Calculated properties

SnTe₂(01-12) surface in #164 by rev-vdW-DF2 => specific surface energy 0.33 J/m2
Al4SiC4 in P63mc by r2SCAN+rVV10 => elastic shear modulus 136 GPa, tensile modulus 326 GPa
BaMn₃O₆ in #12 by r2SCAN => V/N 11.5 Å^3/atom
NaScSnO4 in Pmc21 by r2SCAN => magnetization M 0.00 μ_B/atom